crystal	case	theory	result
Ru(tmm)(CO)2 adsorbed on Ru(0001)	tmm: trimethylenemethane	rev-vdW-DF2	net Bader charge of the adsorbate -0.66 e; ΔΦ_ads at an area of 1.02 nm² per adsorbate -0.32 eV; highest-frequency harmonic mode of the adsorbate 3087 cm⁻¹
CHCC adsorbed on the Mo (111) facet	-	rev-vdW-DF2	net Bader charge of the adsorbate -1.74 e; ΔΦ_ads at an area of 1.2 nm² per adsorbate -0.07 eV; highest-frequency harmonic mode of the adsorbate 3047 cm⁻¹
adsorbed HCOOH on alpha-cristobalite SiO2(101), 4.9 single SiOH/nm²	coverage 0.61 per nm², intact	r²SCAN+rVV10	net Bader charge of the adsorbate 0.00 e; adsorbate-induced shift of the vacuum level -0.17 eV